Compound & Space group & Case & Theory & Remark & Result \\
\hline
InGaAsSb & Pmn21 & neutral Ga vacancy, 32-atom cell, from the pure elements & DFT (PBEsol) & - & defect formation enthalpy ΔH$_f$ 2.33 eV \\
monoclinic Hf$_3$Co$_7$Ni$_2$ & C2/m, no. 12 & neutral Hf vacancy (20-fold site), 36 atoms per supercell & r2SCAN meta-GGA & - & average outward displacement of the defect's nearest neighbors -0.024 Å; maximum change in position of a host atom 0.145 Å \\
tetragonal CaPd$_2$Zn$_2$ & I4/mmm, no. 139 & - & DFT (PBEsol) & without LO-TO splitting & highest Γ-point phonon frequency 239 cm⁻¹ \\
triclinic ScBiS$_2$ & P1, no. 1 & - & DFT-LDA & - & theoretical widest band gap in the vicinity of the Fermi level 0.321 eV; theoretical energy gap between occupied and unoccupied states 0.321 eV \\
Ir2Co & C2/m & (100) surface, 9.3 Å film & SOGGA & - & magnetic moment 0.72 μB/atom \\
monoclinic TiGe$_3$O$_8$ & P2/m, no. 10 & neutral Ge-on-Ti antisite defect, 48 atoms per supercell & r2SCAN meta-GGA & - & theoretical widest band gap in the vicinity of the Fermi level 2.101 eV; theoretical energy gap between occupied and unoccupied states 2.101 eV \\
orthorhombic Pt$_5$Cu$_6$Zn & Immm, no. 71 & neutral Cu-on-Pt antisite defect (site 2 of 3), 36 atoms per supercell & DFT (PBEsol) & doubtful: the average over energy may be far from the value at the Fermi level itself, and can even change the other way & D(E) averaged from about 0.4 eV below to about 0.4 eV above E$_F$ 0.587 states/eV per atom \\
(010) orthorhombic Rb$_2$PdO$_2$ surface & Cmc2$_1$, no. 36 & film thickness 5.6 Å & r2SCAN meta-GGA & - & electron affinity χ 0.39 eV \\
orthorhombic MgCdZnS$_3$ & Imm2, no. 44 & - & PET-OMat-S+D3(BJ) (machine-learned potential) & - & enthalpy of formation -1.01 eV per atom \\
(11$\bar{2}$0) trigonal Fe$_2$CoNi$_3$ surface & P$\bar{3}$m1, no. 164 & film thickness 3.7 Å & DFT (PBEsol) & - & magnetic moment 1.61 μB/atom \\
orthorhombic HfRuNiZn & Pmmm, no. 47 & - & r2SCAN+rVV10 & - & D(E) averaged from about 0.4 eV below to about 0.4 eV above E$_F$ 0.245 states/eV per atom \\
tetragonal TiWCo$_3$Al$_3$ & P$\bar{4}$m2, no. 115 & neutral Co vacancy (next to 4 Al, 4 Co and 4 W), 32 atoms per supercell & PBEsol+DMFT & - & largest local d moment surviving at long times in the paramagnet 0.591 μ_B; max. instantaneous d moment 1.661 μ_B \\
PdAuSnSb & P3m1 & - & DFT (PBEsol) & - & C13 74.79 GPa; C33 188.1 GPa; C44 33.65 GPa; isotropic Poisson ratio (VRH) 0.370; longitudinal sound velocity v$_l$ (polycrystalline) 3.711 km s⁻¹; transverse acoustic velocity v$_T$ in polycrystalline form 1.684 km s⁻¹ \\
trigonal SrAlSi$_2$ & P$\bar{3}$m1, no. 164 & - & r2SCAN+SOC & - & D(E) averaged from about 0.4 eV below to about 0.4 eV above E$_F$ 0.170 states/eV per atom \\
orthorhombic CaPdAl$_2$Si & Fmm2, no. 42 & - & LAK & - & D(E) averaged from about 0.4 eV below to about 0.4 eV above E$_F$ 0.232 states/eV per atom \\
(010) monoclinic ScAgF$_4$ surface & P2$_1$/c, no. 14 & film thickness 12.9 Å & r2SCAN meta-GGA & - & ionization potential (IP) 6.68 eV \\